First-principles data

crystal; space group; system; theory; remark; result
BaSrCu3O5; #38; -3% (001) biaxial strain, out-of-plane dimension fixed; MACE-MPA-0 (machine-learned potential); -; lowest q = 0 optical phonon frequency ν_opt (minus sign if imaginary) 50.39 cm⁻¹
Cu3BiS4; #121; -; DFT (PBEsol); -; lowest q = 0 optical phonon frequency ν_opt (minus sign if imaginary) 65.55 cm⁻¹
vanadium(IV) selenide; #194; in the VS2 lattice; HSE06+D3(BJ); -; lowest q = 0 optical phonon frequency ν_opt (minus sign if imaginary) 53.09 cm⁻¹
wolframite-type scandium orthotantalate; -; +1% [100] uniaxial strain; r2SCAN meta-GGA; -; "lowest q = 0 optical phonon frequency ν_opt (minus sign if imaginary) 115.1 cm⁻¹; orientationally averaged electronic relative permittivity εr,∞ 4.663; long-wavelength index of refraction (isotropic average) 2.159"
Sr4GeTeI2; #10; under uniaxial strain of +3% in the [100] direction, other dimensions fixed; PET-OMAD-S (machine-learned potential); -; lowest q = 0 optical phonon frequency ν_opt (minus sign if imaginary) 20.55 cm⁻¹
cubic antiperovskite Ca3GeO; Pm-3m; +0.75% uniaxial strain along [001]; r2SCAN meta-GGA; -; lowest q = 0 optical phonon frequency ν_opt (minus sign if imaginary) 91.08 cm⁻¹
Ni3Pb; #221; -; HSE06 hybrid DFT; -; lowest q = 0 optical phonon frequency ν_opt (minus sign if imaginary) 114.2 cm⁻¹
Cs2HfCl4Br2; #12; -; optB88-vdW; -; lowest q = 0 optical phonon frequency ν_opt (minus sign if imaginary) 41.55 cm⁻¹
Zr3MnO; #221; -; CHGNet 0.3.0 (machine-learned potential); -; lowest q = 0 optical phonon frequency ν_opt (minus sign if imaginary) 80.49 cm⁻¹
VFe2ZnN; #123; -; r2SCAN meta-GGA; not the ground state; lowest q = 0 optical phonon frequency ν_opt (minus sign if imaginary) 138.8 cm⁻¹
NiCd; #62; -; HSE06 hybrid DFT; -; lowest q = 0 optical phonon frequency ν_opt (minus sign if imaginary) 50.63 cm⁻¹
Cd3HgSe4; R3m; -; HSE06 hybrid DFT; -; lowest q = 0 optical phonon frequency ν_opt (minus sign if imaginary) 24.05 cm⁻¹
GaAl3N3As; #6; +0.8% [100] uniaxial strain; DFT (PBEsol); -; lowest q = 0 optical phonon frequency ν_opt (minus sign if imaginary) 85.43 cm⁻¹
InGa7Se6S2; #156; +2% [11-20] uniaxial strain; r²SCAN+D3(BJ); -; lowest q = 0 optical phonon frequency ν_opt (minus sign if imaginary) 11.66 cm⁻¹
Sn4S5; #87; -; HSEsol; -; lowest q = 0 optical phonon frequency ν_opt (minus sign if imaginary) 63.89 cm⁻¹
TiZrTa2Ge2; #107; -; PET-MAD-S 1.6 (machine-learned potential); -; lowest q = 0 optical phonon frequency ν_opt (minus sign if imaginary) 107.1 cm⁻¹
Zr8Co2NiPt; #89; -; EAM (force field); -; lowest q = 0 optical phonon frequency ν_opt (minus sign if imaginary) 75.62 cm⁻¹
Bi2S2Se; #166; +0.8% [1-100] uniaxial strain; HSE06+D3(BJ); -; lowest q = 0 optical phonon frequency ν_opt (minus sign if imaginary) 45.59 cm⁻¹
ZrSn2S4Se2; #156; -; MACE-MPA-0+D3(BJ) (machine-learned potential); -; lowest q = 0 optical phonon frequency ν_opt (minus sign if imaginary) 23.17 cm⁻¹
SnGe2C; #160; -; DFT (PBEsol); -; lowest q = 0 optical phonon frequency ν_opt (minus sign if imaginary) 71.77 cm⁻¹
Rb2PoI6; #87; -; SG4; -; "lowest q = 0 optical phonon frequency ν_opt (minus sign if imaginary) 16.46 cm⁻¹; orientationally averaged electronic relative permittivity εr,∞ 5.223; long-wavelength index of refraction (isotropic average) 2.285"
Sr2PdAuN; #123; -; PET-MAD-S 1.6 (machine-learned potential); -; lowest q = 0 optical phonon frequency ν_opt (minus sign if imaginary) -71.80 cm⁻¹
WPtAg; P4/nmm; -1.2% biaxial strain in the (001) plane; DFT (PBEsol); -; lowest q = 0 optical phonon frequency ν_opt (minus sign if imaginary) 47.49 cm⁻¹
MgYPdAg; F-43m; -; DFT (PBEsol); -; "lowest q = 0 optical phonon frequency ν_opt (minus sign if imaginary) 72.28 cm⁻¹; e-ph coupling constant 0.675; mean free path of electrons at 300 K 4.798 nm"
open-framework Si (Si24); Cmcm; +1.12% shear strain between [010] and [001]; DFT (PBEsol); -; lowest q = 0 optical phonon frequency ν_opt (minus sign if imaginary) 54.77 cm⁻¹
Ca3Ga2O6; #139; pressurized to 6 GPa; DFT (PBEsol); -; "lowest q = 0 optical phonon frequency ν_opt (minus sign if imaginary) 89.47 cm⁻¹; orientationally averaged electronic relative permittivity εr,∞ 4.069; long-wavelength index of refraction (isotropic average) 2.017; extraordinary minus ordinary refractive index -0.043"
LiSrP; P4/nmm; -; HISS+SOC; -; lowest q = 0 optical phonon frequency ν_opt (minus sign if imaginary) 103.0 cm⁻¹
CuMoO4-III; P-1; -3% biaxial strain in the (010) plane; r2SCAN meta-GGA; not the ground state; lowest q = 0 optical phonon frequency ν_opt (minus sign if imaginary) 116.5 cm⁻¹
MgIn2GeN4; #121; in the MgIn2SnN4 lattice; HSE12; -; lowest q = 0 optical phonon frequency ν_opt (minus sign if imaginary) 140.2 cm⁻¹
Au3AgNi2; #123; -; MACE-MPA-0 (machine-learned potential); -; lowest q = 0 optical phonon frequency ν_opt (minus sign if imaginary) 51.96 cm⁻¹
SrNiSeO6; #149; -; HSE06 hybrid DFT; -; lowest q = 0 optical phonon frequency ν_opt (minus sign if imaginary) 125.1 cm⁻¹
cubic tin(IV) oxide; #205; [110]–[001] shear strain: +2.25%; HISS; -; lowest q = 0 optical phonon frequency ν_opt (minus sign if imaginary) 121.5 cm⁻¹